Co6RhPd (P-6m2), transition: Curie; PBE force theorem, Monte Carlo; Curie temperature from the magnetic force theorem: 1288 K
Al1 Lu1 Ni1 (No. 189); r2SCAN meta-GGA; G: 40 GPa; Young's modulus: 108 GPa
F4 Sn1 (No. 109); r2SCAN meta-GGA; calculated direct band gap: 3.99 eV
Cu1 Li2 N1 (No. 191); HSE06 with spin-orbit coupling; difference between the minimum direct gap and the fundamental gap (HSE06+SOC): 0.56 eV
Cl6 Lu1 Rb3 (No. 14); r2SCAN+rVV10; volume: 32.4 Å3/atom
C3 Ni2 S6 Ta6 (No. 164); r2SCAN+rVV10; volume: 14.5 Å3/atom
Co1 F4 Mn1 (No. 8); r2SCAN+U; density: 4.55 g/cm3
Na2FeO3 (C2/c); r2SCAN+U; density: 3.21 g/cm3
Ba2 Mo1 O6 Os1 (No. 225); r2SCAN+U; G: 95 GPa; Young's modulus: 240 GPa
K2CoMn2S4 (C222); DFT (PBE); density: 3.13 g/cm3; energy above the convex hull of competing phases: 51 meV atom⁻¹; cohesive energy: 3.80 eV/atom; density of states at the Fermi level: 0.15 per eV per atom
Eu1 Gd1 Lu1 O4 (No. 36); r2SCAN meta-GGA; largest site-resolved magnetic moment: 6.84 μ_B; saturation magnetisation μ_0M_s: 0.00 T; min(E_non-FM) − E_FM: -3 meV per magnetic atom
BPO4 (P-43n); G₀W₀@r2SCAN; offset of the lowest direct bandgap above the fundamental bandgap in one-shot GW before excitonic corrections: 0.00 eV